Relaxed structures from a DFT study of a C vacancy near the interface of SiO2 on 4H-SiC(1-100)

They can include metastable forms and reference structures, such as a clean host or a free molecule. Learned potentials proposed many of the starting structures, and made any amorphous part.

A periodic cell (C79H4O69Si112, charge -4), relaxed in r2SCAN:
264
Lattice="12.3112 0 0 0 10.0772 0 -0.1149 0.7693 25.09" pbc="T T T"
C 4.574 7.185 0.145
Si 7.594 5.13 0.17
Si 4.489 5.27 0.15
C 7.729 7.041 0.205
C 1.457 7.166 0.248
H 3.01 10.028 0.171
Si 1.414 5.27 0.345
Si 10.653 5.111 0.441
C 10.709 7.001 0.413
C 6.009 4.561 0.95
Si 6.084 2.686 1.116
Si 3.006 2.777 1.135
C 9.051 4.492 1.105
Si 3.035 7.756 1.143
Si 6.138 7.771 1.058
C 6.144 9.644 1.138
Si 12.253 2.633 1.19
Si 9.146 2.685 1.219
C 12.248 4.513 1.209
C 2.998 4.67 1.17
Si 12.24 7.735 1.219
C 3.022 9.626 1.193
C 9.172 9.602 1.186
C 12.214 9.616 1.208
Si 9.173 7.688 1.263
Si 4.582 0.202 2.018
C 7.605 2.027 2.018
C 1.51 2.076 2.036
C 4.538 2.101 1.99
Si 1.481 0.184 2.055
Si 7.646 0.168 2.086
Si 10.691 0.157 2.119
C 10.711 2.058 2.09
Si 6.208 5.254 2.782
C 6.108 7.167 2.834
Si 3.062 5.249 2.946
C 3.038 7.138 2.918
Si 12.213 5.173 2.997
C 9.139 7.054 2.992
C 12.261 7.078 2.963
Si 8.625 4.968 3.246
Si 1.52 2.71 3.828
Si 4.61 2.738 3.79
Si 7.776 2.772 3.764
C 1.517 4.596 3.837
C 4.637 4.622 3.771
Si 1.494 7.736 3.827
Si 7.649 7.744 3.824
Si 10.687 7.674 3.838
Si 4.599 7.772 3.767
C 1.501 9.627 3.827
C 7.661 9.634 3.849
C 4.596 9.66 3.794
Si 10.737 2.707 3.864
C 10.697 4.556 3.881
C 10.732 9.581 3.862
Si 3.063 0.201 4.697
Si 6.136 0.23 4.699
Si 9.213 0.164 4.748
Si 12.272 0.173 4.727
C -0.009 2.065 4.719
C 3.069 2.097 4.693
C 6.158 2.128 4.662
C 9.238 2.026 4.751
Si 7.796 5.268 5.529
Si 1.527 5.223 5.614
Si 4.646 5.245 5.554
Si 10.755 5.203 5.612
C 1.522 7.12 5.611
C 4.616 7.144 5.564
C 10.751 7.102 5.632
C 7.676 7.175 5.628
Si 6.167 2.739 6.428
C 6.183 4.621 6.427
Si -0.011 2.706 6.488
Si 3.071 2.72 6.463
Si 9.228 2.711 6.493
C -0.004 4.594 6.521
C 3.092 4.609 6.479
Si -0.024 7.74 6.505
Si 3.072 7.756 6.474
Si 6.157 7.777 6.479
Si 9.213 7.754 6.508
C -0.017 9.627 6.504
C 3.07 9.644 6.473
C 9.236 9.632 6.521
C 6.145 9.664 6.477
C 9.262 4.591 6.556
C 4.621 2.104 7.323
Si 4.611 10.286 7.34
C 1.526 2.079 7.365
C 7.682 2.086 7.363
C 10.776 2.089 7.412
Si 1.527 10.252 7.367
Si 7.691 10.264 7.368
Si 10.766 10.272 7.395
Si 6.161 5.244 8.198
Si -0.021 5.229 8.287
Si 3.094 5.236 8.263
Si 9.247 5.233 8.285
C -0.021 7.119 8.3
C 3.085 7.127 8.268
C 6.159 7.133 8.252
C 9.233 7.124 8.292
Si 1.514 2.703 9.127
Si 4.623 2.722 9.073
Si 7.685 2.717 9.121
C 7.678 4.607 9.111
Si 4.644 7.748 9.134
Si 1.534 7.755 9.133
Si 7.693 7.764 9.14
C 4.618 9.634 9.124
C 7.703 9.643 9.15
Si 10.777 2.725 9.187
C 1.529 4.596 9.155
C 4.644 4.604 9.156
C 10.765 4.612 9.241
Si 10.753 7.758 9.184
C 1.526 9.633 9.155
C 10.78 9.647 9.189
C 3.081 2.058 9.919
C 6.13 2.081 9.97
C 9.22 2.093 10.033
Si 3.073 10.242 10.011
Si 6.163 10.275 10.002
C 0.01 2.107 10.116
Si 0.014 10.281 10.091
Si 9.227 10.29 10.052
Si 7.671 5.247 10.844
Si 1.517 5.244 10.909
C 1.546 7.135 10.935
C 4.685 7.117 10.928
C 7.704 7.145 10.95
Si 4.675 5.224 10.962
Si 10.747 5.261 11.024
C 10.739 7.152 11.007
Si 3.064 2.705 11.604
Si 6.087 2.682 11.709
Si 9.228 2.69 11.794
C 3.065 4.596 11.751
C 9.146 4.572 11.789
Si 3.141 7.707 11.773
Si -0.007 7.772 11.808
Si 6.187 7.813 11.826
C 3.104 9.572 11.803
C 6.156 9.677 11.774
C 9.247 9.694 11.847
Si 0.01 2.751 11.916
C -0.012 4.65 11.938
C 6.228 4.559 11.867
Si 9.207 7.823 11.876
C 0 9.626 11.892
C 1.632 2.05 12.638
C 4.538 2.09 12.603
C 7.623 2.118 12.63
Si 1.588 10.24 12.646
Si 7.67 10.341 12.643
C 10.758 2.085 12.72
Si 4.618 10.269 12.656
Si 10.783 10.285 12.775
O 8.719 4.951 13.171
O 3.302 6.932 13.243
O -0.031 7.108 13.324
Si 3.015 5.339 13.444
Si 7.171 4.45 13.512
O 6.408 7.498 13.472
O 9.009 7.568 13.526
Si 0.122 5.508 13.599
H 10.693 2.474 13.745
O 7.328 2.847 13.905
O 2.137 2.532 13.963
Si 3.779 2.778 14.111
H 4.657 9.845 14.078
O 1.594 5.255 14.218
O 1.732 9.738 14.209
O 7.641 9.736 14.187
O 4.021 4.408 14.347
Si 7.681 8.111 14.316
O 10.836 9.852 14.381
O 11.414 5.098 14.8
O 6.665 5.127 14.872
O 4.203 2.086 15.497
Si 1.768 9.022 15.634
O 2.803 7.764 15.737
O 7.67 7.823 15.926
Si 11.202 9.42 15.885
O 0.252 8.531 15.974
Si 11.336 4.691 16.35
Si 6.107 5.173 16.371
O 11.021 3.103 16.46
O 5.08 6.43 16.467
O 9.98 8.686 16.626
O 2.281 10.116 16.741
O 11.531 0.618 16.818
Si 3.987 7.546 16.826
Si 4.188 2.854 16.91
O 5.473 3.808 16.976
O 2.943 3.871 17.103
O 10.112 5.458 17.062
O 4.625 9.044 17.112
O 0.435 4.94 17.155
Si 8.518 8.358 17.228
O 7.401 5.285 17.295
Si 11.691 2.04 17.477
O 0.926 2.436 17.743
Si 3.577 10.169 17.718
Si 1.523 3.942 17.849
O 4.163 1.592 17.943
Si 8.798 5.542 18.005
O 7.78 9.641 17.958
O 3.233 7.121 18.205
O 8.691 7.151 18.34
O 11.004 2.142 18.928
O 8.915 4.36 19.129
O 3.157 9.611 19.186
O 1.803 4.353 19.382
Si 8.003 10.208 19.498
Si 3.313 8.029 19.55
O 9.573 9.803 19.641
O 7.869 1.798 19.753
O 4.804 7.796 20.11
Si 8.54 3.26 20.302
O 11.686 8.177 20.329
Si 11.251 2.162 20.533
O 2.064 7.609 20.455
O 6.981 9.337 20.46
Si 10.655 9.374 20.768
Si 1.176 4.356 20.878
O 11.523 0.648 21.041
O 0.164 3.099 20.984
O 0.354 5.753 21.035
O 9.873 2.786 21.095
Si 0.591 7.36 21.077
Si 6.084 8.076 21.065
O 6.921 6.69 21.175
O 7.744 4.2 21.379
O 2.383 4.146 21.949
O 9.675 8.954 21.957
Si 7.772 5.667 22.139
O 9.221 6.428 22.299
O 5.437 8.32 22.507
O 0.596 7.912 22.569
Si 9.36 7.867 23.097
O 2.904 8.959 23.108
Si 2.675 4.518 23.514
O 7.247 5.489 23.647
Si 4.443 8.917 23.63
O 3.999 5.462 23.7
Si 1.38 8.783 23.681
O 0.742 10.296 23.689
O 4.962 10.476 23.705
O 7.634 0.874 23.848
O 10.479 0.822 23.889
O 1.368 5.4 23.915
O 7.97 8.217 23.884
H 10.669 5.507 24.101
O 10.627 8.084 24.072
Si 11.954 1.015 24.598
Si 6.159 1.104 24.556
Si 9.055 1.158 24.629
O 2.828 3.26 24.558
O 5.925 2.711 24.711
O 12.191 2.633 24.782
O 9.098 2.776 24.805

A periodic cell (C79H4O69Si112, charge -2), relaxed in r2SCAN:
264
Lattice="12.3112 0 0 0 10.0772 0 -0.1149 0.7693 25.09" pbc="T T T"
Si 4.522 5.321 0.186
C 7.756 7.119 0.226
C 1.478 7.218 0.234
C 4.596 7.242 0.151
H 3.027 10.067 0.182
Si 7.615 5.21 0.272
Si 1.454 5.323 0.311
C 10.729 7.079 0.39
Si 10.677 5.188 0.466
Si 3.021 2.817 1.132
C 6.043 4.63 1.06
Si 3.05 7.795 1.138
Si 6.149 7.831 1.069
Si 12.278 2.688 1.177
Si 6.096 2.761 1.195
C 12.283 4.571 1.177
C 3.011 4.709 1.17
Si 9.211 7.824 1.214
Si 12.273 7.791 1.2
C 3.035 9.664 1.204
C 6.169 9.718 1.176
C 9.176 9.723 1.204
C 12.225 9.67 1.203
Si 9.155 2.763 1.325
C 9.098 4.603 1.292
Si 4.587 0.239 2.037
C 1.52 2.117 2.035
C 4.537 2.135 2.015
Si 1.493 0.225 2.052
Si 10.716 0.223 2.121
Si 7.653 0.266 2.143
C 10.742 2.114 2.099
C 7.613 2.181 2.171
C 6.119 7.195 2.832
Si 3.037 5.267 2.945
Si 6.121 5.271 2.948
C 12.296 7.119 2.945
C 3.045 7.155 2.911
C 9.236 7.2 2.943
Si -0.014 5.216 2.964
Si 9.159 5.312 3.141
Si 1.514 2.728 3.827
Si 4.568 2.732 3.813
C 1.517 4.611 3.839
C 4.531 4.615 3.795
C 10.8 4.601 3.835
Si 1.516 7.76 3.824
Si 4.597 7.772 3.768
Si 7.659 7.764 3.8
Si 10.759 7.757 3.838
C 1.501 9.65 3.826
C 4.579 9.652 3.806
Si 10.748 2.724 3.865
C 10.754 9.634 3.865
C 7.665 9.65 3.86
Si 7.641 2.789 4.016
Si 3.049 0.198 4.701
Si 6.112 0.18 4.716
Si 9.214 0.173 4.746
Si 12.284 0.198 4.73
C 6.064 2.035 4.719
C -0.015 2.089 4.724
C 3.037 2.089 4.706
C 9.245 2.03 4.75
Si 7.748 4.991 5.07
C 7.668 7.062 5.517
Si 1.516 5.222 5.614
Si 4.602 5.211 5.562
Si 10.753 5.204 5.603
C 1.516 7.119 5.606
C 4.595 7.115 5.555
C 10.758 7.103 5.603
Si 6.115 2.706 6.447
C 6.139 4.565 6.377
C 9.23 4.56 6.444
Si 6.164 7.692 6.422
Si 9.18 7.686 6.443
Si -0.028 2.702 6.494
Si 3.048 2.702 6.474
Si 9.228 2.701 6.489
C -0.017 4.589 6.511
C 3.055 4.59 6.494
Si 3.07 7.732 6.467
Si 12.28 7.731 6.493
C -0.024 9.619 6.501
C 3.048 9.622 6.479
C 6.133 9.596 6.479
C 9.214 9.591 6.505
C 4.585 2.056 7.336
C 7.667 2.058 7.343
Si 4.6 10.241 7.343
C 1.504 2.067 7.368
C 10.765 2.061 7.41
Si 7.673 10.241 7.351
Si 10.748 10.243 7.387
Si 1.511 10.252 7.371
Si 6.157 5.197 8.137
Si 9.202 5.196 8.192
C 6.155 7.09 8.219
C 9.211 7.092 8.248
Si 3.066 5.207 8.266
Si 12.27 5.209 8.277
C -0.031 7.104 8.287
C 3.067 7.104 8.264
Si 1.494 2.684 9.127
Si 4.6 2.691 9.067
Si 7.668 2.688 9.095
C 4.629 4.58 9.14
C 7.662 4.571 9.068
Si 1.52 7.727 9.142
Si 4.638 7.708 9.116
Si 7.681 7.722 9.121
C 4.602 9.594 9.119
C 7.684 9.61 9.139
Si 10.757 2.698 9.177
C 1.5 4.574 9.155
C 10.73 4.589 9.201
Si 10.726 7.724 9.161
C 1.507 9.614 9.158
C 10.759 9.614 9.176
C 3.06 2.03 9.918
C 6.115 2.05 9.954
C 9.199 2.059 10.017
Si 3.069 10.21 9.998
Si 6.136 10.244 9.979
Si 9.218 10.253 10.032
C -0.008 2.081 10.115
Si -0.022 10.254 10.075
Si 7.654 5.213 10.806
Si 1.492 5.219 10.909
Si 4.662 5.202 10.947
C 1.525 7.11 10.932
C 4.672 7.096 10.919
C 7.686 7.113 10.926
Si 10.72 5.239 10.995
C 10.716 7.132 10.988
Si 3.042 2.683 11.605
Si 6.075 2.659 11.695
C 3.046 4.572 11.738
Si 9.212 2.67 11.777
C 6.215 4.532 11.84
C 9.125 4.545 11.757
Si -0.027 7.746 11.799
Si 3.12 7.679 11.763
Si 6.182 7.782 11.815
C 3.08 9.551 11.794
C 6.144 9.657 11.758
C 9.225 9.675 11.835
Si -0.011 2.738 11.921
C -0.043 4.634 11.927
Si 9.179 7.795 11.862
C -0.016 9.609 11.884
C 1.618 2.034 12.649
C 4.524 2.074 12.59
C 7.608 2.102 12.625
Si 4.599 10.259 12.644
C 10.736 2.072 12.714
Si 1.573 10.206 12.677
Si 7.653 10.314 12.661
Si 10.763 10.276 12.782
O 8.703 4.932 13.134
O 3.29 6.912 13.229
O 12.245 7.093 13.312
Si 2.998 5.319 13.436
Si 7.159 4.436 13.493
O 6.388 7.483 13.457
O 8.979 7.55 13.508
Si 0.087 5.494 13.601
H 10.661 2.463 13.738
O 7.316 2.826 13.88
O 2.131 2.499 13.957
Si 3.774 2.759 14.114
H 4.632 9.808 14.053
O 1.57 5.232 14.187
O 1.722 9.709 14.22
O 7.614 9.713 14.186
O 4.006 4.388 14.328
Si 7.66 8.083 14.324
O 10.825 9.824 14.37
O 6.649 5.111 14.843
O 11.392 5.094 14.808
O 4.208 2.071 15.489
O 2.795 7.735 15.746
Si 1.763 8.995 15.659
O 7.654 7.816 15.928
Si 11.189 9.411 15.893
O 0.239 8.521 15.976
Si 11.343 4.687 16.368
Si 6.121 5.157 16.36
O 5.089 6.41 16.446
O 11.027 3.1 16.457
O 9.959 8.675 16.615
O 2.289 10.095 16.748
O 11.516 0.617 16.81
Si 4 7.525 16.823
Si 4.205 2.839 16.91
O 5.494 3.787 16.956
O 2.963 3.859 17.098
O 0.459 4.932 17.139
O 10.139 5.455 17.111
O 4.637 9.027 17.08
O 7.438 5.263 17.244
Si 8.502 8.356 17.239
Si 11.701 2.038 17.475
O 0.943 2.425 17.718
Si 3.601 10.149 17.712
Si 1.54 3.93 17.842
O 4.184 1.573 17.931
Si 8.799 5.536 18.019
O 7.78 9.646 17.969
O 3.277 7.103 18.216
O 8.665 7.145 18.345
O 11.036 2.166 18.934
O 8.875 4.374 19.166
O 3.208 9.594 19.185
O 1.815 4.344 19.376
Si 8.023 10.212 19.512
Si 3.355 8.015 19.56
O 9.6 9.809 19.624
O 7.889 1.798 19.799
O 4.836 7.772 20.144
Si 8.552 3.268 20.347
O 11.706 8.184 20.335
Si 11.284 2.182 20.54
O 2.095 7.612 20.457
O 7.021 9.317 20.475
Si 10.681 9.393 20.755
Si 1.211 4.366 20.881
O 11.549 0.663 21.039
O 0.2 3.109 21.012
O 0.388 5.763 21.046
O 9.908 2.807 21.108
Si 0.619 7.371 21.073
Si 6.109 8.081 21.098
O 6.915 6.685 21.295
O 7.788 4.204 21.465
O 2.437 4.178 21.945
O 9.691 9 21.953
Si 7.815 5.671 22.217
O 9.253 6.464 22.323
O 5.461 8.409 22.526
O 0.633 7.943 22.562
Si 9.387 7.913 23.088
O 2.921 9.043 23.119
Si 2.732 4.551 23.506
Si 4.459 8.994 23.637
O 4.071 5.475 23.744
Si 1.394 8.839 23.661
O 0.727 10.341 23.68
O 7.377 5.497 23.771
O 4.97 10.556 23.752
O 10.463 0.938 23.911
O 7.642 0.969 23.876
O 1.43 5.453 23.892
O 8.006 8.261 23.905
O 10.675 8.124 24.049
H 10.514 5.506 24.15
Si 11.959 1.077 24.588
Si 6.169 1.185 24.591
O 2.851 3.294 24.563
Si 9.05 1.29 24.65
O -0.104 2.694 24.778
O 5.972 2.792 24.79
O 9.047 2.909 24.889

A periodic cell (C79H4O69Si112, charge +3, net moment 1 μB), relaxed in r2SCAN:
264
Lattice="12.3112 0 0 0 10.0772 0 -0.1149 0.7693 25.09" pbc="T T T"
Si 4.502 5.297 0.135
C 4.604 7.201 0.138
Si 7.619 5.182 0.158
C 7.763 7.08 0.185
C 1.49 7.187 0.226
H 3.035 10.036 0.163
Si 1.477 5.3 0.291
Si 10.751 5.154 0.35
C 10.741 7.041 0.365
C 6.075 4.581 1.041
Si 6.165 7.786 1.01
Si 6.081 2.693 1.125
Si 12.301 2.654 1.144
Si 3.022 2.788 1.104
C 9.128 4.542 1.15
Si 3.052 7.773 1.107
C 6.167 9.667 1.149
Si 9.198 2.695 1.221
C 12.297 4.542 1.171
C 3.034 4.684 1.176
Si 9.211 7.77 1.173
Si 12.287 7.769 1.167
C 3.043 9.638 1.188
C 12.236 9.646 1.183
C 9.192 9.664 1.173
Si 1.499 0.2 2.029
Si 4.589 0.208 2.006
C 1.53 2.094 2.026
C 4.551 2.108 2
Si 7.665 0.176 2.074
Si 10.731 0.188 2.081
C 7.631 2.11 2.068
C 10.745 2.086 2.07
Si 5.984 5.276 2.772
C 6.155 7.121 2.843
Si 12.295 5.215 2.932
Si 3.033 5.266 2.926
Si 9.256 5.25 2.873
C 3.056 7.148 2.91
C 9.205 7.11 2.948
C 12.287 7.109 2.938
Si 7.659 2.556 3.835
Si 1.517 2.708 3.807
Si 4.563 2.705 3.783
Si 10.759 2.699 3.824
C 1.515 4.6 3.842
C 4.605 4.601 3.806
C 10.718 4.589 3.827
Si 7.665 7.738 3.804
Si 10.764 7.74 3.84
Si 1.515 7.757 3.821
Si 4.589 7.766 3.787
C 1.503 9.643 3.816
C 7.669 9.624 3.842
C 10.738 9.627 3.847
C 4.599 9.651 3.798
Si -0.023 0.188 4.722
Si 3.046 0.19 4.699
Si 6.121 0.173 4.708
Si 9.213 0.163 4.734
C 3.05 2.088 4.698
C 6.111 2.098 4.697
C 9.21 2.091 4.723
C 12.285 2.087 4.71
Si 1.512 5.235 5.617
Si 4.585 5.243 5.583
Si 10.755 5.237 5.604
C 1.516 7.127 5.606
C 4.599 7.132 5.569
C 7.672 7.115 5.58
C 10.753 7.121 5.61
Si 7.679 5.263 5.7
C 6.128 4.589 6.447
Si -0.026 2.71 6.486
Si 3.045 2.71 6.473
Si 6.127 2.699 6.477
Si 9.215 2.698 6.511
C 3.061 4.602 6.492
C 9.218 4.59 6.482
C 12.273 4.599 6.5
Si -0.02 7.749 6.509
Si 3.055 7.751 6.489
Si 6.121 7.753 6.478
Si 9.228 7.75 6.496
C -0.025 9.635 6.498
C 3.051 9.638 6.479
C 6.136 9.639 6.48
C 9.214 9.636 6.504
C 4.592 2.084 7.331
C 1.502 2.086 7.361
C 7.668 2.084 7.361
C 10.755 2.088 7.398
Si 1.512 10.267 7.383
Si 4.588 10.264 7.363
Si 7.675 10.265 7.38
Si 10.762 10.264 7.403
C 6.147 7.125 8.242
Si -0.039 5.232 8.288
Si 3.054 5.232 8.286
Si 6.123 5.239 8.251
Si 9.213 5.24 8.288
C -0.034 7.122 8.291
C 3.065 7.125 8.272
C 9.213 7.126 8.268
Si 1.494 2.702 9.136
Si 4.59 2.711 9.089
Si 7.664 2.711 9.134
C 7.657 4.599 9.105
C 4.603 9.625 9.128
Si 10.769 2.71 9.189
C 1.492 4.592 9.155
C 4.611 4.601 9.167
C 10.729 4.601 9.218
Si 1.517 7.749 9.166
Si 4.621 7.743 9.152
Si 10.738 7.748 9.192
Si 7.677 7.758 9.157
C 1.508 9.634 9.161
C 7.685 9.643 9.15
C 10.763 9.637 9.181
C 3.056 2.054 9.925
C 6.113 2.081 9.967
C 9.202 2.084 10.027
Si 3.064 10.233 10.024
Si 6.132 10.273 10.007
C -0.01 2.098 10.116
Si -0.013 10.268 10.098
Si 9.229 10.266 10.055
Si 1.487 5.24 10.929
Si 7.626 5.25 10.85
C 1.521 7.129 10.94
C 4.668 7.128 10.934
C 7.681 7.141 10.937
Si 4.632 5.239 10.993
Si 10.743 5.247 11.028
C 10.708 7.139 11
Si 3.035 2.708 11.629
Si 6.042 2.694 11.712
Si 9.255 2.66 11.784
C 3.032 4.595 11.754
C 9.082 4.565 11.822
Si 3.111 7.707 11.792
Si -0.024 7.759 11.828
Si 6.176 7.811 11.848
C 3.083 9.577 11.803
C 6.15 9.698 11.777
C 9.235 9.691 11.843
Si -0.002 2.752 11.938
C -0.046 4.643 11.94
C 6.197 4.564 11.873
Si 9.179 7.812 11.888
C -0.013 9.623 11.888
C 4.516 2.1 12.608
C 1.615 2.046 12.668
C 7.582 2.136 12.657
C 10.735 2.078 12.732
Si 1.575 10.215 12.714
Si 4.593 10.285 12.678
Si 7.68 10.308 12.694
Si 10.781 10.273 12.816
O 8.707 4.911 13.162
O 3.291 6.933 13.237
O 12.23 7.101 13.321
Si 7.112 4.495 13.538
Si 2.989 5.346 13.474
O 6.39 7.484 13.465
O 8.966 7.53 13.507
Si 0.073 5.506 13.645
H 10.663 2.478 13.755
O 7.421 2.857 13.854
O 2.119 2.526 13.959
H 4.639 9.823 14.079
Si 3.759 2.781 14.157
O 1.56 5.248 14.202
O 1.729 9.699 14.23
O 7.631 9.706 14.199
O 4.012 4.408 14.325
Si 7.66 8.072 14.365
O 10.82 9.81 14.372
O 11.357 5.07 14.797
O 6.637 5.1 14.9
O 4.226 2.076 15.499
O 2.789 7.724 15.747
Si 1.756 8.981 15.687
O 7.643 7.789 15.945
Si 11.183 9.391 15.915
O 0.229 8.498 15.957
O 11.003 3.08 16.447
Si 11.317 4.668 16.376
Si 6.096 5.157 16.439
O 5.068 6.405 16.462
O 9.94 8.65 16.593
O 11.507 0.601 16.806
Si 3.977 7.519 16.85
O 2.27 10.088 16.761
Si 4.191 2.827 16.946
O 5.481 3.773 16.991
O 2.943 3.848 17.066
O 0.441 4.923 17.114
O 10.108 5.447 17.087
O 4.612 9.019 17.107
O 7.418 5.268 17.298
Si 8.501 8.338 17.262
Si 11.687 2.025 17.473
O 0.926 2.417 17.703
Si 3.573 10.137 17.744
Si 1.523 3.92 17.82
O 4.155 1.561 17.952
Si 8.802 5.528 18.041
O 7.764 9.631 17.955
O 3.242 7.086 18.23
O 8.677 7.138 18.369
O 11.021 2.142 18.932
O 8.904 4.362 19.178
O 3.169 9.576 19.21
O 1.8 4.334 19.354
Si 8.017 10.203 19.49
Si 3.326 7.997 19.571
O 9.591 9.782 19.601
O 7.891 1.78 19.78
O 4.812 7.762 20.158
Si 8.566 3.231 20.324
O 11.691 8.142 20.333
Si 11.28 2.148 20.532
O 2.088 7.581 20.498
O 7.019 9.311 20.469
Si 10.677 9.367 20.717
Si 1.196 4.327 20.849
O 0.203 3.065 21.015
O 11.542 10.704 21.04
O 9.905 2.768 21.119
O 0.376 5.719 21.065
Si 0.6 7.324 21.058
Si 6.116 8.064 21.052
O 6.943 6.673 21.242
O 7.784 4.159 21.452
O 2.435 4.136 21.923
O 9.682 8.975 21.932
Si 7.802 5.632 22.145
O 9.242 6.41 22.373
O 5.512 8.346 22.531
O 0.596 7.883 22.573
Si 9.381 7.891 23.046
O 2.929 8.959 23.101
Si 2.735 4.495 23.458
Si 1.395 8.79 23.613
Si 4.469 8.937 23.576
O 4.086 5.416 23.739
O 7.304 5.461 23.712
O 0.773 10.309 23.679
O 4.947 10.506 23.737
O 7.64 0.906 23.847
O 10.491 0.876 23.885
O 1.453 5.408 23.901
O 8.01 8.261 23.902
H 10.623 5.457 24.046
O 10.653 8.124 24.044
Si 11.985 1.044 24.541
Si 6.164 1.127 24.525
Si 9.066 1.214 24.574
O 2.863 3.261 24.559
O 5.966 2.738 24.745
O -0.097 2.664 24.761
O 9.065 2.836 24.816
